Calculated properties

Crystal; Symmetry; Method; E(lowest non-FM order) − E(FM) [meV per magnetic atom]
strontium ferrate(IV); R-3m; r2SCAN; 8